First-principles data

At the GW (G0W0@PBE) level, GeSiO4 (Cmmm) shows a calculated band gap Eg of 4.94 eV.